aniline adsorbed on hydroxylated monoclinic ZrO2(-111), with 2.3 terminal OH, 2.3 bridging OH and 2.3 H2O per nm² (adsorbed as the whole molecule, 0.75 per square nanometre) was studied in r²SCAN+rVV10, where its shortest N(adsorbate)-Zr(surface) bond length equals 2.49 Å, its shortest N-H···O hydrogen bond length, from adsorbate H to acceptor O equals 2.15 Å, its maximum change in C–N bond length upon adsorption equals 0.030 Å and its maximum change in N–H bond length upon adsorption equals 0.011 Å.